Within r2SCAN+rVV10, a substitutional Pt impurity at the Ni site in SrNi<sub>2</sub>F<sub>6</sub> (#162) (on 1 of 6 sublattice sites) is found to have a calculated widest gap near the Fermi level of 2.320 eV and a calculated gap between filled and empty levels of 2.320 eV.
The (010) surface of Cd2HgTe3 (Imm2) (6.9 Å film) was studied in HSE, where its surface energy equals 0.25 J/m2.
Within r²SCAN, a neutral O-site vacancy in Zr<sub>5</sub>Ge<sub>3</sub>O (#193) (supercell of 36 atoms) is found to have a mean outward shift of the defect site's first shell of neighbours of 0.032 Å and a largest shift of a host atom of 0.050 Å.
Within HSE, Al4Zr2TiO12 (R-3) is found to have an energy of mixing from Al4Ti3O12 and Al4Zr3O12 in the R-3 structure of 36.09 meV/atom.
A neutral Hf-site vacancy in La<sub>2</sub>HfO<sub>5</sub> (#63) (supercell of 48 atoms) was studied in HSE, where its calculated widest gap near the Fermi level equals 2.419 eV, its calculated gap between filled and empty levels equals 1.361 eV, its net spin moment of the cell equals 4 μB and its largest spin moment on one atom equals 0.870 μB.
A neutral Ca-site vacancy in CaCo<sub>2</sub>SiGe (#107) (25-atom supercell, elemental reference states) was studied in DFT-LDA (remark: doubtful: it includes the strain energy of another functional's geometry), where its defect formation energy equals 3.71 eV.
Fe<sub>7</sub>Ni (#123) was studied in GGA-PBEsol, where its volume equals 11.0 Å³/atom.
Within DFT-LDA, NbRh2Pt (P4/mmm) is found to have a density of states within about 0.4 eV of the Fermi level of 0.592 states/eV per atom.
YbAgGe (#189) was studied in MACE-MPA-0 (machine-learned potential), where its bulk modulus equals 61 GPa.
A sheet of ZrTe (P4/nmm) (3 layers) was studied in LDA (VWN), where its calculated band gap equals 0.00 eV.
Within r2SCAN+D3(BJ), the Ca<sub>5</sub>ZnO<sub>6</sub>(010) surface (#12) (10.0 Å slab) is found to have an electron affinity of 1.10 eV.
Within BEEF-vdW, Bi substituting for S (site 7 of 7) in W3SnS7Se (P3m1) (1 in 21) is found to have a density of states within about 0.4 eV of the Fermi level of 0.205 states/eV per atom.
Within HSE, neutral interstitial O in Cs<sub>2</sub>Pt<sub>3</sub>Te<sub>4</sub> (#69) (36-atom supercell, elemental reference states) (remark: doubtful: it includes the strain energy of another functional's geometry) is found to have a defect formation energy of -0.01 eV.
BeZnTeS (Cm) was studied in PET-OMat-S (machine-learned potential), where its bulk modulus equals 59 GPa.
the Cs<sub>2</sub>RbAsF<sub>6</sub>(110) surface (#225) (13.3 Å slab) was studied in HSE, where its ionization energy equals 6.07 eV.
Within r2SCAN+rVV10, the Zr<sub>4</sub>N(110) surface (#64) (8.4 Å slab) is found to have a calculated band gap of 0.00 eV.
Hf<sub>2</sub>SnSe<sub>6</sub> (#12) was studied in r2SCAN+D3(BJ), where its volume equals 25.8 Å³/atom.
The (100) surface of PtAu3 (I4/mmm) (10.3 Å film) was studied in r²SCAN, where its mean distance to the nearest neighbour equals 2.814 Å, its distance between the film's outermost nuclei equals 8.415 Å and its shortest distance between two atoms equals 2.757 Å.
Se substituting for Si in CdI2-type SiS2 (P-3m1) (1 in 9) was studied in PET-OMat-S+D3(BJ) (machine-learned potential), where its substitution energy equals 2.77 eV.
Al substituting for Nb in δ′-NbN (P63/mmc) (1 in 18) was studied in HSE, where its density of states within about 0.4 eV of the Fermi level equals 0.183 states/eV per atom.
Au substituting for Li (site 2 of 2) in hexagonal LiO (P63/mmc) (25% Au) was studied in HSE, where its lattice constant c equals 8.941 Å, its mean distance from the doped site to its 6 nearest neighbours equals 2.330 Å and its change in volume per atom equals 27.18 %.
Within HSE, Zr<sub>2</sub>Pt<sub>2</sub>GaBi (#122) is found to have a calculated band gap of 1.28 eV.
Within WC, P substituting for Ge (site 1 of 8) in SnGe8Si3 (P3m1) (1 in 32) (remark: doubtful) is found to have a net spin moment of the cell of 0.000 μB and a largest spin moment on one atom of 0.000 μB.
Bi substituting for Zr in Pb3Zr2TiO9 (Cm) (1 in 6) was studied in r²SCAN, where its net spin moment of the cell equals 1 μB and its largest spin moment on one atom equals 0.173 μB.
Measurements on bulk PtCu3 (disordered fcc (A1), Fm-3m) find a band gap of 0 eV (metallic, no gap). Within r2SCAN+D3(BJ)+SOC, the PtCu<sub>3</sub>(100) surface (#139) (3.7 Å slab) is found to have a calculated band gap of 0.00 eV.
The (100) surface of BaZnTiSe4 (P4/nbm) (16.3 Å film) was studied in r²SCAN, where its ionization energy equals 6.08 eV.
HfPdCuGa (#216) was studied in OFR2, where its density of states within about 0.4 eV of the Fermi level equals 0.373 states/eV per atom.
Within GGA-PBEsol, a (001) slab of Fe<sub>3</sub>Co<sub>4</sub> (thickness ≈ 10 Å, indexed as {100} in the underlying cubic cell, Pd substituted for the outermost Co) is found to have a mean distance to the nearest neighbour of 2.474 Å, a height between the outermost atoms of 9.035 Å and a distance from a replaced site to the nearest atom of the rest of the film of 2.580 Å.
La<sub>2</sub>Zn<sub>3</sub>Ga<sub>2</sub> (#12) was studied in r2SCAN+SOC (remark: doubtful: it includes the strain energy of another functional's geometry), where its energy of formation equals -0.51 eV/atom.
TiTa<sub>2</sub>Si<sub>6</sub> (#21) was studied in r²SCAN, where its density equals 7.473 g/cm³, its mean distance to the nearest neighbour equals 2.560 Å, its lattice constant a equals 4.745 Å, its lattice constant b equals 8.247 Å, its lattice constant c equals 6.567 Å and its mean distance from Si to its 10 nearest neighbours equals 2.678 Å.
Within SevenNet-l3i5 (machine-learned potential), a neutral Si self-interstitial in SrRh<sub>6</sub>Ge<sub>3</sub>Si (#187) (33-atom supercell, elemental reference states) is found to have a defect formation energy of 1.27 eV.
Neutral interstitial Ar in Sr<sub>2</sub>NbO<sub>4</sub> (#139) (35-atom supercell, elemental reference states) was studied in GGA-PBEsol, where its defect formation energy equals 2.43 eV.